[rev-vdW-DF2] bare w-ZnO(10-10), ordered monolayer of the thiol C12H23F3S (R-SH → RS* + H*, R = 12,12,12-trifluorododecyl, H* on a surface anion) (remark: not checked against measurements; a small difference, which magnifies errors): reaction energy per added molecule (on going from 2.39 to 2.98 per nm², negative if favourable) = -3.1 eV, reaction energy per added molecule (on going from 2.98 to 3.98 per nm², negative if favourable) = -2.6 eV
[RPBE on rescaled r²SCAN geometries] tungsten (Im-3m), freestanding (110) thin film (t = 1.12 nm), slab of 5 atomic layers, ordered Cl adlayer (7 atoms/nm²) on the top surface, 300 K, transport along [1-1-1] (remark: not checked against measurements; the adsorbed atoms are so close that they probably repel and overlap): ballistic conductance per width (Fermi level shifted by -0.2 eV) = 12.8 G₀/nm, ballistic conductance per width (Fermi level shifted by -0.1 eV) = 12.8 G₀/nm, ballistic conductance per width (Fermi level shifted by +0.1 eV) = 12.5 G₀/nm, ballistic conductance per width (Fermi level shifted by +0.2 eV) = 13.8 G₀/nm